Calculated properties

| Compound | Space group | System | Functional | Remark | Substitution energy E_sub [eV] |
|---|---|---|---|---|---|
| 4H-SiC | P63mc | Al substituting for Si (site 1 of 2), 1 in 16 | PET-MAD-S 1.6 (machine-learned potential) | - | 1.14 |
| BeZnO2 | P3m1 | Cd substituting for Zn, 1 in 9 | MACE-MPA-0+D3(BJ) (machine-learned potential) | - | 1.77 |
| ordered Nb0.5Ta0.5Si | Pmm2 | point defect Pb_{Ta}, site fraction 1/8 | r2SCAN | doubtful: it includes the strain energy of another functional's geometry | 3.72 |
| AlB2-type titanium diboride | - | point defect Sc_{Ti}, site fraction 1/8 | PET-OMat-S (machine-learned potential) | - | 0.65 |
| ordered Sc0.25Al0.25In0.5N | P2/m | point defect Sn_{In} (site 2 of 2), ε_biaxial = -1%, strain plane (001) in the ordered-cell basis, doping level 1/8 | PBE | - | 0.94 |
| MgAg | P4/mmm | point defect Au_{Ag}, +1.5% biaxial strain in the (001) plane, 1/16 doping | PET-OMat-S (machine-learned potential) | - | -0.78 |
| ZnMn2Se4 | I41/amd | Cu substituting for Zn, 1 in 4 | PBE | - | 0.51 |
| LuVS4 | I41/amd | point defect Ti_{V}, site fraction 1/6 | r2SCAN | doubtful: it includes the strain energy of another functional's geometry | -0.19 |
| fluorite-type cobalt disilicide | Fm-3m | point defect Al_{Si}, site fraction 1/16 | optB88-vdW | doubtful: it includes the strain energy of another functional's geometry | -0.18 |
| CdPbSTe | R3m | point defect Al_{Pb}, site fraction 1/7 | PET-MAD-S 1.6 (machine-learned potential) | - | -0.17 |
| Hf2Ti4C3N3 | P1 | point defect P_{C} (site 3 of 3), site fraction 1/6 | PET-MAD-S 1.6 (machine-learned potential) | - | 1.15 |
| cubic trisilicon tetranitride | - | point defect Ga_{Si} (4-fold site), site fraction 1/12 | SevenNet-l3i5 (machine-learned potential) | - | 2.21 |
| ThO2 (thorium oxide) | I4/mmm | point defect N_{O}, -2% biaxial strain in the (001) plane, 1/16 doping | SevenNet-l3i5 (machine-learned potential) | - | 5.42 |
| CuAl2-type Zr2Rh | - | point defect Ni_{Rh}, site fraction 1/8 | r2SCAN | - | 0.80 |
| Zr10Sn7 | P-31m | point defect Pb_{Sn} (6-fold site), site fraction 1/14 | LDA | doubtful: it includes the strain energy of another functional's geometry | 0.57 |
| Ba2SnO4 (dibarium stannate) | Pbam | point defect Ga_{Sn}, site fraction 1/4 | r2SCAN | - | 1.36 |
| calcite-type gallium orthoborate | - | point defect Be_{B}, site fraction 1/8 | MACE-MPA-0 (machine-learned potential) | - | 1.63 |
| SnSSe | P3m1 | point defect P_{S} (site 1 of 2), site fraction 1/8 | PET-OMat-S+D3(BJ) (machine-learned potential) | - | 1.72 |
| ZnI2 (zinc diiodide) | - | point defect Br_{I} in a sheet, site fraction 1/24 | r2SCAN | - | -0.44 |
| Mg3Au | P63/mmc | point defect Ga_{Au}, site fraction 1/8 | PET-OMAD-S (machine-learned potential) | - | 1.03 |
| cubic BZO | - | point defect In_{Ba}, site fraction 1/7 | LDA | - | 5.67 |
| ordered W0.25Mo0.75N | Cm | point defect Sn_{W} (site 1 of 2), site fraction 1/4 | r2SCAN+SOC | doubtful: it includes the strain energy of another functional's geometry | 4.09 |
| Li2NbOsO6 | R-3 | point defect Bi_{Nb}, site fraction 1/4 | LDA | doubtful: it includes the strain energy of another functional's geometry | 6.61 |
| MgHfP2 | R-3m | point defect Ge_{P}, site fraction 1/14 | LDA | - | 1.84 |
| In3GaP4 | Amm2 | Cd substituting for In (site 2 of 2), 1 in 12 | r2SCAN | doubtful: it includes the strain energy of another functional's geometry | 1.23 |
| Zr3Ti2Si3 | P63/mcm | point defect Hf_{Ti}, site fraction 1/8 | PBEsol | - | 0.26 |
| KScO2 | R-3m | Rb substituting for K, 1 in 7 | MACE-MPA-0 (machine-learned potential) | - | 0.45 |
| Nb2CAl | R-3m | point defect P_{C}, site fraction 1/7 | PET-OMat-S (machine-learned potential) | - | 1.21 |
| ordered Mg0.5Zn0.5O | Cm | point defect N_{O} (site 1 of 8), site fraction 1/16 | PBE | - | 5.61 |
| ScIn2GaO6 | R3 | point defect Al_{Ga}, site fraction 1/4 | MACE-MPA-0 (machine-learned potential) | - | -2.73 |
| orthorhombic dicalcium stannide | - | point defect Y_{Ca} (4-fold site), site fraction 1/16 | revPBE | - | 0.33 |
| 6R-calcium disilicide | R-3m | point defect La_{Ca}, site fraction 1/8 | PBEsol | doubtful: it includes the strain energy of another functional's geometry | -0.20 |